Computed values

Sn2Te3 in No. 166 | Boltzmann equation in r2SCAN+rVV10 | r2SCAN BTE coherent share of κ_lat at room temperature 4.70 % | mean relative phonon linewidth at room temperature (r2SCAN) 2.1 %
ScInTe3 in No. 36 | Boltzmann equation in r2SCAN+rVV10 | r2SCAN BTE coherent share of κ_lat at room temperature 2.32 % | minimum principal component of κph(300 K) from the BTE at the r²SCAN level 0.65 W m⁻¹ K⁻¹ | average frequency-normalised phonon linewidth at room temperature (Boltzmann transport, r2SCAN) 1.72 %
HfTiO4 in No. 18 | Boltzmann equation in r2SCAN | r2SCAN BTE coherent share of κ_lat at room temperature 11.00 % | lattice thermal conductivity anisotropy ratio κ_max/κ_min at room temperature (BTE, r2SCAN) 1.85 | minimum principal component of κph(300 K) from the BTE at the r²SCAN level 3.41 W m⁻¹ K⁻¹ | mean relative phonon linewidth at room temperature (r2SCAN) 3.3 % | r2SCAN direction-averaged lattice thermal conductivity κL at room temperature 4.91 W m⁻¹ K⁻¹
Cd3ZnS4 in No. 215 | Boltzmann equation in r2SCAN+rVV10 | r2SCAN BTE coherent share of κ_lat at room temperature 2.14 % | lattice thermal conductivity anisotropy ratio κ_max/κ_min at room temperature (BTE, r2SCAN) 1.00 | minimum principal component of κph(300 K) from the BTE at the r²SCAN level 9.38 W m⁻¹ K⁻¹ | mode-averaged phonon linewidth normalized by frequency at room temperature in r2SCAN with van der Waals corrections 0.8 % | κl,avg (300 K, phonon BTE, r2SCAN) 9.38 W m⁻¹ K⁻¹
Y6IrO12 in No. 148 | Boltzmann equation in r2SCAN | r2SCAN BTE coherent share of κ_lat at room temperature 8.14 % | average frequency-normalised phonon linewidth at room temperature (Boltzmann transport, r2SCAN) 2.05 %
CaNb2O4 in Pbcm | Boltzmann equation in r2SCAN | r2SCAN BTE coherent share of κ_lat at room temperature 1.36 % | lattice thermal conductivity anisotropy ratio κ_max/κ_min at room temperature (BTE, r2SCAN) 3.03 | smallest principal value of the lattice thermal conductivity tensor at room temperature calculated with the r²SCAN functional 11.52 W m⁻¹ K⁻¹ | average frequency-normalised phonon linewidth at room temperature (Boltzmann transport, r2SCAN) 0.55 % | κl,avg (300 K, phonon BTE, r2SCAN) 26.17 W m⁻¹ K⁻¹
MgZnSi2P4 in No. 82 | Boltzmann equation in r2SCAN | r2SCAN BTE coherent share of κ_lat at room temperature 0.57 % | lattice thermal conductivity anisotropy ratio κ_max/κ_min at room temperature (BTE, r2SCAN) 1.01 | minimum principal component of κph(300 K) from the BTE at the r²SCAN level 19.44 W m⁻¹ K⁻¹ | average frequency-normalised phonon linewidth at room temperature (Boltzmann transport, r2SCAN) 0.70 % | r2SCAN direction-averaged lattice thermal conductivity κL at room temperature 19.5 W m⁻¹ K⁻¹
SrLa2WO7 in P21/c | Boltzmann equation in r2SCAN | r2SCAN BTE coherent share of κ_lat at room temperature 22.66 % | ratio of the largest to the smallest principal lattice thermal conductivity at room temperature calculated with r2SCAN 1.36 | smallest principal value of the lattice thermal conductivity tensor at room temperature calculated with the r²SCAN functional 1.91 W m⁻¹ K⁻¹ | mean relative phonon linewidth at room temperature (r2SCAN) 3.1 % | κl,avg (300 K, phonon BTE, r2SCAN) 2.18 W m⁻¹ K⁻¹
MgCdSi2P4 in No. 82 | Boltzmann equation in r2SCAN+rVV10 | r2SCAN BTE coherent share of κ_lat at room temperature 0.74 % | lattice thermal conductivity anisotropy ratio κ_max/κ_min at room temperature (BTE, r2SCAN) 1.13 | minimum principal component of κph(300 K) from the BTE at the r²SCAN level 12.52 W m⁻¹ K⁻¹ | average frequency-normalised phonon linewidth at room temperature (Boltzmann transport, r2SCAN) 0.74 % | κl,avg (300 K, phonon BTE, r2SCAN) 13.58 W m⁻¹ K⁻¹ | direction-averaged lattice thermal conductivity κL for 50 nm grains at room temperature from dispersion-corrected r2SCAN 4.1 W m⁻¹ K⁻¹
In3AlO6 in No. 148 | Boltzmann equation in r2SCAN | r2SCAN BTE coherent share of κ_lat at room temperature 4.11 % | lattice thermal conductivity anisotropy ratio κ_max/κ_min at room temperature (BTE, r2SCAN) 1.21 | minimum principal component of κph(300 K) from the BTE at the r²SCAN level 11.21 W m⁻¹ K⁻¹ | average frequency-normalised phonon linewidth at room temperature (Boltzmann transport, r2SCAN) 1.67 % | r2SCAN direction-averaged lattice thermal conductivity κL at room temperature 12.8 W m⁻¹ K⁻¹
YMoB4 in No. 55 | Boltzmann equation in r2SCAN | r2SCAN BTE coherent share of κ_lat at room temperature 0.67 % | lattice thermal conductivity anisotropy ratio κ_max/κ_min at room temperature (BTE, r2SCAN) 1.25 | minimum principal component of κph(300 K) from the BTE at the r²SCAN level 39.16 W m⁻¹ K⁻¹ | mean relative phonon linewidth at room temperature (r2SCAN) 0.4 % | r2SCAN direction-averaged lattice thermal conductivity κL at room temperature 43.56 W m⁻¹ K⁻¹
27R-SiC in R3m | Boltzmann equation in r2SCAN | r2SCAN BTE coherent share of κ_lat at room temperature 0.38 % | lattice thermal conductivity anisotropy ratio κ_max/κ_min at room temperature (BTE, r2SCAN) 1.27 | minimum principal component of κph(300 K) from the BTE at the r²SCAN level 313.68 W m⁻¹ K⁻¹ | average frequency-normalised phonon linewidth at room temperature (Boltzmann transport, r2SCAN) 0.13 % | κl,avg (300 K, phonon BTE, r2SCAN) 370.12 W m⁻¹ K⁻¹ | direction-averaged κL (r2SCAN, 300 K, 20 nm grains) 31.2 W m⁻¹ K⁻¹ [experiment: SiC (phase not stated): thermal conductivity 490 W/(m K) (substrate)]
Ba4Zr3O10 in No. 139 | Boltzmann equation in r2SCAN | r2SCAN BTE coherent share of κ_lat at room temperature 17.81 % | ratio of the largest to the smallest principal lattice thermal conductivity at room temperature calculated with r2SCAN 1.71 | smallest principal value of the lattice thermal conductivity tensor at room temperature calculated with the r²SCAN functional 2.09 W m⁻¹ K⁻¹ | mean relative phonon linewidth at room temperature (r2SCAN) 4.7 % | κl,avg (300 K, phonon BTE, r2SCAN) 3.08 W m⁻¹ K⁻¹
MgZnTeSe in No. 160 | Boltzmann equation in r2SCAN | r2SCAN BTE coherent share of κ_lat at room temperature 0.44 % | lattice thermal conductivity anisotropy ratio κ_max/κ_min at room temperature (BTE, r2SCAN) 1.33 | minimum principal component of κph(300 K) from the BTE at the r²SCAN level 11.45 W m⁻¹ K⁻¹ | average frequency-normalised phonon linewidth at room temperature (Boltzmann transport, r2SCAN) 0.81 % | r2SCAN direction-averaged lattice thermal conductivity κL at room temperature 14.0 W m⁻¹ K⁻¹
CuGeAsS in No. 160 | Boltzmann equation in r2SCAN | r2SCAN BTE coherent share of κ_lat at room temperature 0.55 % | average frequency-normalised phonon linewidth at room temperature (Boltzmann transport, r2SCAN) 1.36 %
Na2Mo2O7 in No. 64 | Boltzmann equation in r2SCAN | r2SCAN BTE coherent share of κ_lat at room temperature 26.17 % | mean relative phonon linewidth at room temperature (r2SCAN) 4.0 %
Mg3(BO3)2 in No. 58 | Boltzmann equation in r2SCAN | r2SCAN BTE coherent share of κ_lat at room temperature 4.05 % | ratio of the largest to the smallest principal lattice thermal conductivity at room temperature calculated with r2SCAN 1.32 | smallest principal value of the lattice thermal conductivity tensor at room temperature calculated with the r²SCAN functional 10.36 W m⁻¹ K⁻¹ | mean relative phonon linewidth at room temperature (r2SCAN) 1.2 % | κl,avg (300 K, phonon BTE, r2SCAN) 12.04 W m⁻¹ K⁻¹
PrLuO3 perovskite | Boltzmann equation in r2SCAN | r2SCAN BTE coherent share of κ_lat at room temperature 18.05 % | lattice thermal conductivity anisotropy ratio κ_max/κ_min at room temperature (BTE, r2SCAN) 1.10 | minimum principal component of κph(300 K) from the BTE at the r²SCAN level 2.49 W m⁻¹ K⁻¹ | average frequency-normalised phonon linewidth at room temperature (Boltzmann transport, r2SCAN) 4.82 % | κl,avg (300 K, phonon BTE, r2SCAN) 2.65 W m⁻¹ K⁻¹ | direction-averaged κL (r2SCAN, 300 K, 20 nm grains) 1.45 W m⁻¹ K⁻¹
BaSiTeO6 in No. 149 | Boltzmann equation in r2SCAN | r2SCAN BTE coherent share of κ_lat at room temperature 1.90 % | lattice thermal conductivity anisotropy ratio κ_max/κ_min at room temperature (BTE, r2SCAN) 2.18 | minimum principal component of κph(300 K) from the BTE at the r²SCAN level 4.85 W m⁻¹ K⁻¹ | average frequency-normalised phonon linewidth at room temperature (Boltzmann transport, r2SCAN) 1.02 % | r2SCAN direction-averaged lattice thermal conductivity κL at room temperature 8.67 W m⁻¹ K⁻¹
AlSb | Boltzmann equation in r2SCAN | r2SCAN BTE coherent share of κ_lat at room temperature 0.41 % | lattice thermal conductivity anisotropy ratio κ_max/κ_min at room temperature (BTE, r2SCAN) 1.00 | minimum principal component of κph(300 K) from the BTE at the r²SCAN level 61.27 W m⁻¹ K⁻¹ | average frequency-normalised phonon linewidth at room temperature (Boltzmann transport, r2SCAN) 0.17 % | r2SCAN direction-averaged lattice thermal conductivity κL at room temperature 61.3 W m⁻¹ K⁻¹ [experiment: thermal conductivity 60 W/(m K) (sphalerite, 300 K)]
CdSb2S4 in No. 12 | Boltzmann equation in r2SCAN+rVV10 | r2SCAN BTE coherent share of κ_lat at room temperature 10.86 % | average frequency-normalised phonon linewidth at room temperature (Boltzmann transport, r2SCAN) 4.94 %
Y4Zr3O12 in P-1 | Boltzmann equation in r2SCAN | r2SCAN BTE coherent share of κ_lat at room temperature 9.13 % | lattice thermal conductivity anisotropy ratio κ_max/κ_min at room temperature (BTE, r2SCAN) 1.37 | minimum principal component of κph(300 K) from the BTE at the r²SCAN level 5.38 W m⁻¹ K⁻¹ | average frequency-normalised phonon linewidth at room temperature (Boltzmann transport, r2SCAN) 2.10 % | r2SCAN direction-averaged lattice thermal conductivity κL at room temperature 6.37 W m⁻¹ K⁻¹
chalcopyrite ZnGeP2 in No. 122 | Boltzmann equation in r2SCAN | r2SCAN BTE coherent share of κ_lat at room temperature 0.51 % | lattice thermal conductivity anisotropy ratio κ_max/κ_min at room temperature (BTE, r2SCAN) 1.00 | minimum principal component of κph(300 K) from the BTE at the r²SCAN level 41.46 W m⁻¹ K⁻¹ | average frequency-normalised phonon linewidth at room temperature (Boltzmann transport, r2SCAN) 0.72 % | κl,avg (300 K, phonon BTE, r2SCAN) 41.46 W m⁻¹ K⁻¹ [experiment: thermal conductivity 0.35 W/(cm K) (chalcopyrite, single crystal)]
CuAu-I ordered InGaAs2 | Boltzmann equation in r2SCAN+rVV10 | r2SCAN BTE coherent share of κ_lat at room temperature 0.00 % | lattice thermal conductivity anisotropy ratio κ_max/κ_min at room temperature (BTE, r2SCAN) 1.14 | minimum principal component of κph(300 K) from the BTE at the r²SCAN level 19.13 W m⁻¹ K⁻¹ | average frequency-normalised phonon linewidth at room temperature (Boltzmann transport, r2SCAN) 0.80 % | κl,avg (300 K, phonon BTE, r2SCAN) 20.91 W m⁻¹ K⁻¹ [experiment: In0.5Ga0.5As (alloy, F-43m): thermal conductivity 0.05 W/(cm K) (polycrystal, lattice part, minimum of the alloy series)]